DFT results

## Al₀.₆Hf₀.₄O₁.₇/InGaAs₂ insulator-semiconductor interface
DFT (r2SCAN) results
remark: a learned potential made the glass; this method failed its lab check
dielectric layer mass density: 5.740 g/cm³
high-frequency dielectric constant of the insulator: 3.253

## Ba₀.₂Zn₀.₈O/4H-SiC insulator-semiconductor interface
DFT (r2SCAN) results
remark: a learned potential made the glass
dielectric layer mass density: 5.286 g/cm³
high-frequency dielectric constant of the insulator: 3.859

## Ho₀.₇Si₀.₃O₁.₆₅/4H-SiC insulator-semiconductor interface
DFT (r2SCAN) results
remark: a learned potential made the glass
dielectric layer mass density: 6.822 g/cm³
high-frequency dielectric constant of the insulator: 3.325

## amorphous La0.7Y0.3O1.29N0.14 on SiGe3
DFT (r2SCAN) results
remark: a learned potential made the glass; this method failed its lab check
dielectric layer mass density: 5.571 g/cm³
high-frequency dielectric constant of the insulator: 4.321